NbP (I4_1md, tetragonal), at 4 gigapascals / DFT-PBE / average volume per atom: 15.8 Å3/atom
Ge2As2Te5 (P-3m1, trigonal), (0001) in-plane biaxial strain of +2.4% / HSE06@PBE (remark: doubtful: the step to a band edge, which was taken from another method's bands, may not hold here) / calculated E_g (direct): 0.547 eV